Calculated properties

hybrid DFT (HSE06) predicts that P_{O} in monoclinic hafnium dioxide in P21/c (threefold O site, charge +1, P relaxed off the site, like an interstitial beside a vacancy) has a d(P–O) for the nearest O atom among the neighbours of P and of its original site of 1.76 angstrom, a k_stretch(P–O) for the O closest to P among those adjacent to it or to its initial site of 12.3 eV/Å², a d(P–Hf) for the nearest Hf atom among the neighbours of P and of its original site of 2.46 angstrom, a k_stretch(P–Hf) for the Hf closest to P among those adjacent to it or to its initial site of 10.3 eV/Å², a phosphorus–hafnium separation (2nd closest Hf atom neighbouring P or its initial position) of 2.48 angstrom and a k_stretch(P–Hf) for the 2nd nearest Hf neighbouring P or its starting site of 10.1 eV/Å².